First-principles data

- the reaction CH3CHC* → CH2CHC* + H* on Al-terminated D023-ZrAl3(110): rev-vdW-DF2 TS C···H distance (bond cleavage) 1.67 angstrom, magnitude of the imaginary vibrational wavenumber at the saddle point, slab kept rigid 1140 cm⁻¹, transition-state net Bader charge of the adsorbate -2.42 e, zero-point energy contribution to the forward activation barrier -0.17 eV
- reaction Rh(CH2CHCHCH2)(Cp)* → Rh(cyclo[CCHCHCHCH])(CH2CHCHCH2)* + H* on Rh(111) precovered with 7.6 CO per nm², periodic surface cell of 1.57 square nanometres: rev-vdW-DF2 (remark: the barrier may be too low, as DFT didn't follow the whole path) TS C···H distance (bond cleavage) 1.67 angstrom, magnitude of the imaginary vibrational wavenumber at the saddle point, slab kept rigid 579 cm⁻¹, transition-state net Bader charge of the adsorbate 0.60 e, zero-point energy contribution to the forward activation barrier -0.10 eV
- CH3CHCH(a) → CH3CCH(a) + H(a) on the Al-terminated (100) face of NiAl: rev-vdW-DF2 TS C···H distance (bond cleavage) 1.73 angstrom, magnitude of the imaginary vibrational wavenumber at the saddle point, slab kept rigid 686 cm⁻¹, transition-state net Bader charge of the adsorbate -2.24 e, zero-point energy contribution to the forward activation barrier -0.12 eV
- elementary step (CH3)2NNH2(ad) → CH3N(CH2)NH2(ad) + H(ad) on acac-modified Ir(111) (ligand density 3.1 nm⁻²), 1.61 nm² cell, acac: acetylacetonate: rev-vdW-DF2 (remark: the layer has a lower arrangement that the search missed; the layer rearranges into a higher form than its reference, and a lower one may exist; the search may have missed a lower arrangement of the layer) TS C···H distance (bond cleavage) 1.54 angstrom, magnitude of the imaginary vibrational wavenumber at the saddle point, slab kept rigid 829 cm⁻¹, transition-state net Bader charge of the adsorbate 0.29 e, zero-point energy contribution to the forward activation barrier -0.06 eV
- step with initial state cyclo[C(C(CH)(CH3))CHCHC(CH3)(O)CHCH]* and final state cyclo[C(C(CH)(CH3))CCHC(CH3)(O)CHCH]* + H* on Ru (10-11): rev-vdW-DF2 TS C···H distance (bond cleavage) 1.54 angstrom, magnitude of the imaginary vibrational wavenumber at the saddle point, slab kept rigid 894 cm⁻¹, transition-state net Bader charge of the adsorbate -1.36 e, zero-point energy contribution to the forward activation barrier -0.12 eV